Computed values

Calculations on Ta at the Zr position paired with Ca at the Zr position ($\mathrm{Ta_{Zr}}$–$\mathrm{Ca_{Zr}}$) in m-ZrO$_{2}$ (charge -2, spin 1/2, about C1 symmetry, nucleus: Zr with 7 O at 2.06 to 2.27 Å, 3.43 Å from the atom with the most spin) with DFT-HSE06 (remark: not checked against measurements) yield a quadrupolar coupling constant of ⁹¹Zr of -23.6 MHz and an EFG asymmetry parameter η of 0.11. With DD-PBE0 on HSE06 geometries, we obtain for Zr at the Hf position paired with Ti at the Hf position ($\mathrm{Zr_{Hf}}$–$\mathrm{Ti_{Hf}}$) in orthorhombic HfO$_{2}$ [Pca2$_{1}$, #29] (charge +1, spin 1/2, about C1 symmetry, nucleus: Zr with 7 O at 2.01 to 2.51 Å, part of the defect, 4.68 Å from the atom with the most spin) (remark: not checked against measurements; a lower, rearranged state exists; the electron may be partly the host's own) a quadrupolar coupling constant of ⁹¹Zr of -42.5 MHz. Calculations on the Zr vacancy ($\mathrm{V_{Zr}}$) in zircon (ZrSiO$_{4}$) (charge -1, spin 1/2, about C1 symmetry, nucleus: Zr with 8 O at 2.11 to 2.29 Å, 4.22 Å from the atom with the most spin) with r2SCAN on HSE06 geometries (remark: this charge is never the stable one; the state is in doubt) yield a quadrupolar coupling constant of ⁹¹Zr of -21.4 MHz and a Voronoi atomic spin population ρ of 0.000 electrons. With DFT-HSE06, we obtain for F at the O position paired with C at the O position ($\mathrm{F_{O}}$–$\mathrm{C_{O}}$) in HfZrO$_{4}$ [Pc, #7] (polar orthorhombic phase, Hf and Zr in alternate (001) planes, charge -2, spin 1/2, on the O site with 1 Hf and 2 Zr at a mean 2.11 Å and the O site with 2 Hf and 2 Zr at a mean 2.19 Å, about C1 symmetry, nucleus: Zr with 7 O at 2.08 to 2.22 Å, 3.31 Å from the atom with the most spin) (remark: not checked against measurements) a quadrupolar coupling constant of ⁹¹Zr of 13.5 MHz and an EFG asymmetry parameter η of 0.43. Calculations on Zr at the Al position paired with F at the O position ($\mathrm{Zr_{Al}}$–$\mathrm{F_{O}}$) in alpha-Al$_{2}$O$_{3}$ (charge +1, spin 1/2, about C1 symmetry, nucleus: Zr with 5 O at 1.99 to 2.16 Å and 1 F at 2.12 Å, part of the defect and with the most spin) with DFT-HSE06 (remark: not checked against measurements) yield a quadrupolar coupling constant of ⁹¹Zr of -42.6 MHz and an EFG asymmetry parameter η of 0.27.